C_i near SiO2/4H-SiC on the polar (0001) and (0001̄) faces (model 3), 0.6 Å into the amorphous SiO2 from interface 2, the C face, (000-1), of 4H-SiC against SiO2, bonded to 1 C + 1 O at charge +2, bonded to 1 C + 1 H + 1 O + 1 Si at charge -2 by DFT-HSE06 (remark: one site in one model; includes a wider rearrangement of the stack; the defect moves or rebonds away from this site; this method missed its lab check) → effective correlation energy U for defect charge q = 0 3.15 eV, effective correlation energy U for defect charge q = -1 -0.39 eV
a Ge vacancy near the interface of Al2O3 on Ge(001), 0.6 Å into the Ge from interface 1, the upper (001) face of Ge against Al2O3, at a site bonded to 2 Ge + 2 O by DFT-r2SCAN (remark: one site in one model; the defect moves or rebonds away from this site; includes a wider rearrangement of the stack; its rebonding leaves an atom further out short of a bond; not converged with the cell's size; the same calculation in HSE06 missed its lab check) → effective correlation energy U for defect charge q = -3 -0.45 eV